Calculated properties

Calculations on a (10-11) slab of HfCu2 [P6/mmm, no. 191] (6.7 Å film) with PBEsol yield a calculated band-gap energy of 0.00 eV.
Calculations on SrAgCrSe3 [P21/m] with PET-OMat-S (machine-learned potential) yield an E_form of -0.86 eV per atom.
With PBEsol, we obtain for Ca5Ir3S6O6 [P-62m] a DOS near E_F (about ±0.4 eV) of 0.574 states/eV per atom, a near-E_F spin polarization of -10.24 %, a highest zone-center phonon frequency of the computed cell of 524.2 1/cm, a maximum site-projected spin moment of 0.446 Bohr magnetons and an energy relative to the composition-weighted average of Ca5Ir3O12 and Ca5Ir3S12 in their P-62m forms of 289.1 meV/atom.
With r²SCAN+D3(BJ)-ATM, we obtain for a (010) slab of Ra2PdO3 [Immm, no. 71] (8.2 Å film) an ionisation energy of 2.80 eV.